Calculated properties

Q: What does r2SCAN give for CaLa2SnO (P4/mmm)?
A: The density of states N(E) averaged over approximately EF ± 0.2 eV is 0.829 states/eV per atom, the Drude plasma energy ħω_p averaged over directions is 3.830 eV, the basal-plane Drude plasma energy ħω_p is 3.818 eV, the Drude plasma energy ħω_p along the c axis is 3.854 eV, the orientationally averaged ρλ figure of merit is 14.02 10⁻¹⁶ Ω m² and the in-plane ρ0 × λ (⊥ c) is 13.79 10⁻¹⁶ Ω m².